[HSE06] polar orthorhombic (Pca21) Hf0.5Zr0.5O2 with Tb on 18.8% of the cation sites and compensating vacancies on 4.69% of the O sites, fully relaxed Hf13Zr13Tb6O61 supercell, one special quasi-random structure (remark: not checked against measurements; the polar phase is strongly distorted; a more distorted form of the stress-free polar phase is lower): B_VRH = 193 GPa, modulus of rigidity (Hill average) = 83 GPa
[HSE06] polar orthorhombic (Pca21) HfO2 with Mg on 3.12% of the cation sites and W on 3.12% of the cation sites, stress-free, one quasi-random Hf30MgWO64 cell (remark: not checked against measurements): B_VRH = 201 GPa, modulus of rigidity (Hill average) = 112 GPa
[r2SCAN+rVV10] Hf0.5Zr0.5O2:Al,Ti (P21/c monoclinic), Al on 6.25% and Ti on 3.12% of cation sites, compensating vacancies on 1.56% of O sites, fully relaxed Zr15Hf14Al2TiO63 supercell, one special quasi-random structure (remark: not checked against measurements): B_VRH = 205 GPa, modulus of rigidity (Hill average) = 84 GPa
[r2SCAN+rVV10] Eu-doped, O-deficient tetragonal ZrO2 (P42/nmc) with Eu on 6.25% of cation sites and compensating vacancies on 1.56% of O sites, fully relaxed Zr30Eu2O63 supercell, one special quasi-random structure (remark: not checked against measurements): B_VRH = 193 GPa, modulus of rigidity (Hill average) = 76 GPa
[r2SCAN+rVV10] monoclinic (P21/c) ZrO2 with Ge on 3.12% of the cation sites and Sn on 3.12% of the cation sites, stress-free, one quasi-random Zr30GeSnO64 cell (remark: not checked against measurements): B_VRH = 185 GPa, modulus of rigidity (Hill average) = 82 GPa
[PBEsol] polar orthorhombic Hf0.5Zr0.5O2 (space group Pca2_1) with 6.25% of the cations replaced by La and 3.12% by W, fully relaxed Zr15Hf14La2WO64 supercell, one special quasi-random structure (remark: not checked against measurements): B_VRH = 196 GPa, modulus of rigidity (Hill average) = 97 GPa